Computed values

Crystal	Method	Remark	Result
Cd0.3125Mg0.6875Te/In0.875Ga0.125Sb on Cd0.3125Mg0.6875Te(110)	HSE06+SOC	a layer has next to no gap; this method failed a lab check: barrier for electrons	Ec(second layer) - Ec(first layer) -1.050 eV
Si1−xGex (x = 0.46875)/Si1−xGex (x = 0.25) interface on Si0.75Ge0.25(110)	HSE06+SOC	-	Ec(second layer) - Ec(first layer) -0.078 eV; Ev(first layer) - Ev(second layer) 0.231 eV; calculated bandgap of the first layer 0.882 eV; calculated bandgap of the second layer 1.035 eV
InAs1−xPx (x = 0.6875)/InxGa1−xAs (x = 0.5625) interface on InP(001)	HSE06+SOC	-	Ec(second layer) - Ec(first layer) -0.176 eV; Ev(first layer) - Ev(second layer) -0.243 eV; calculated bandgap of the first layer 1.020 eV; calculated bandgap of the second layer 0.601 eV
GaAs1−xPx (x = 0.1875)/ZnxMg1−xS (x = 0.1875) interface on Ge(110)	HSE06+SOC	this method failed a lab check: barrier for electrons	Ec(second layer) - Ec(first layer) 0.357 eV
InAs1−xPx (x = 0.875)/In0.8125Al0.0625Ga0.125P interface on InP(001)	HSE06+SOC	-	Ec(second layer) - Ec(first layer) 0.154 eV; Ev(first layer) - Ev(second layer) 0.059 eV; calculated bandgap of the first layer 1.234 eV; calculated bandgap of the second layer 1.448 eV
Cd0.625Mg0.375Se0.875Te0.125/Hg0.4375Cd0.1875Mg0.375Se interface on GaSb(001)	HSE06+SOC	-	Ec(second layer) - Ec(first layer) -0.592 eV; Ev(first layer) - Ev(second layer) -0.018 eV; calculated bandgap of the first layer 1.840 eV; calculated bandgap of the second layer 1.230 eV
AlxGa1−xSb (x = 0.125)/gallium antimonide interface on InAs(001)	HSE06+SOC	-	Ec(second layer) - Ec(first layer) -0.070 eV; Ev(first layer) - Ev(second layer) -0.053 eV; calculated bandgap of the first layer 0.733 eV; calculated bandgap of the second layer 0.610 eV
aluminum nitride/AlxGa1−xN (x = 0.6875) interface on AlN(0001)	HSE06+SOC	-	Ec(second layer) - Ec(first layer) -0.562 eV; calculated bandgap of the first layer 5.636 eV; calculated bandgap of the second layer 4.797 eV